Calculated properties

Within r2SCAN+rVV10, Rb2CaBrCl3 (space group Immm) is found to have an E_above_hull of 59 meV per atom, a cohesive energy of the solid of 3.73 eV atom⁻¹ and a crystal density of 2.73 g/cc.